{"compound": "MgCdSe₂", "space_group": "I4̄2d, no. 122", "system": "(110) surface, 8.5 Å thick", "method": "PBE+D3(BJ)", "remark": "doubtful: it includes the strain energy of another functional's geometry", "surface energy [J/m²]": 0.6}
{"compound": "CsCl-type caesium iodide", "space_group": "Pm3̄m, no. 221", "system": "(110) surface, 15.9 Å thick", "method": "GGA-PBEsol", "surface energy [J/m²]": 0.1}
{"compound": "body-centered cubic columbium", "system": "(110) surface, 7.0 Å thick", "method": "EAM (force field)", "surface energy [J/m²]": 2.1, "measured": "Nb (Im-3m): mean surface energy 2.1 J/m² (high temperature, near melting point)"}
{"compound": "Nb₃Au₂", "space_group": "I4/mmm, no. 139", "system": "(001) surface, 15.1 Å thick", "method": "PET-MAD-S 1.6 (machine-learned potential)", "surface energy [J/m²]": 1.5}
{"compound": "B2 PtAl", "space_group": "Pm-3m", "system": "(110) surface, 13.0 Å film", "method": "MEAM (force field)", "surface energy [J/m²]": 1.9}
{"compound": "Sc₃C₂F", "space_group": "P3̄m1, no. 164", "system": "(112̄0) surface, 5.0 Å thick", "method": "MACE-MPA-0 (machine-learned potential)", "surface energy [J/m²]": 2.0}
{"compound": "Mg3Zn3SSe5", "space_group": "Cm", "system": "(010) surface, 18.5 Å film", "method": "GGA-PBE", "surface energy [J/m²]": 0.4}
{"compound": "In₂MoO₆", "space_group": "P4₂/mnm, no. 136", "system": "(001) surface, 14.4 Å thick", "method": "GGA-PBEsol", "remark": "doubtful: it includes the strain energy of another functional's geometry", "surface energy [J/m²]": 1.3}
{"compound": "TaNb₃N₄", "space_group": "Imm2, no. 44", "system": "(100) surface, 7.4 Å thick", "method": "SevenNet-0 (machine-learned potential)", "surface energy [J/m²]": 1.6}
{"compound": "CoNi", "space_group": "R-3m", "system": "(10-10) surface, 3.5 Å film", "method": "SevenNet-0 (machine-learned potential)", "surface energy [J/m²]": 2.2}
{"compound": "In₂Ga₂PAs₃", "space_group": "R3m, no. 160", "system": "(112̄0) surface, 8.2 Å thick", "method": "r2SCAN meta-GGA", "remark": "doubtful: it includes the strain energy of another functional's geometry", "surface energy [J/m²]": 0.6}
{"compound": "ScTe₂Sb₃Se", "space_group": "R3m, no. 160", "system": "(112̄0) surface, 8.3 Å thick", "method": "r2SCAN+D3(BJ)-ATM", "remark": "doubtful: it includes the strain energy of another functional's geometry", "surface energy [J/m²]": 0.0}
{"compound": "CaBi2", "space_group": "Cmcm", "system": "(001) surface, 4.5 Å film", "method": "PBEsol+D3(BJ)", "remark": "doubtful: it includes the strain energy of another functional's geometry", "surface energy [J/m²]": 0.9}
{"compound": "Ga₂InSb₃", "space_group": "P3m1, no. 156", "system": "(112̄0) surface, 6.6 Å thick", "method": "GGA-PBEsol", "surface energy [J/m²]": 0.5}
{"compound": "BeSnAs₂", "space_group": "R3m, no. 160", "system": "(112̄0) surface, 3.9 Å thick", "method": "PET-MAD-S 1.6 (machine-learned potential)", "surface energy [J/m²]": 0.6}
{"compound": "alpha-plumbous fluoride", "system": "(010) surface, 9.6 Å thick", "method": "PET-MAD-S 1.6 (machine-learned potential)", "surface energy [J/m²]": 0.4}
{"compound": "wurtzite zinc monosulfide", "system": "(101̄0) surface, 13.0 Å thick", "method": "SevenNet-0 (machine-learned potential)", "surface energy [J/m²]": 0.4}
{"compound": "beta-tin-type indium monoantimonide", "space_group": "I4̄m2, no. 119", "system": "(100) surface, 11.9 Å thick", "method": "r2SCAN meta-GGA", "surface energy [J/m²]": 0.4}
{"compound": "rutile SnO2", "space_group": "P42/mnm", "system": "(100) surface, 4.8 Å film", "method": "DFT-LDA", "remark": "doubtful: it includes the strain energy of another functional's geometry", "surface energy [J/m²]": 1.6}
{"compound": "BaCaZr2O6", "space_group": "Imm2", "system": "(100) surface, 8.9 Å film", "method": "GGA-PBE", "surface energy [J/m²]": 1.0}
{"compound": "delta-titanium(II) hydride", "space_group": "Fm3̄m, no. 225", "system": "(111) surface, 17.9 Å thick", "method": "optB88-vdW", "remark": "doubtful: it includes the strain energy of another functional's geometry", "surface energy [J/m²]": 1.5}
{"compound": "Mg2PCl", "space_group": "P3m1", "system": "(11-20) surface, 7.9 Å film", "method": "PET-MAD-S 1.6 (machine-learned potential)", "surface energy [J/m²]": 0.7}
{"compound": "NiAsSe", "space_group": "P2₁3, no. 198", "system": "(001) surface, 11.8 Å thick", "method": "SevenNet-l3i5 (machine-learned potential)", "surface energy [J/m²]": 0.4}
{"compound": "Cu₃SbSe₄", "space_group": "I4̄2m, no. 121", "system": "(100) surface, 11.3 Å thick", "method": "PET-OMat-S (machine-learned potential)", "remark": "doubtful: the cell's symmetry or starting geometry may have kept it from a lower structure", "surface energy [J/m²]": 0.7}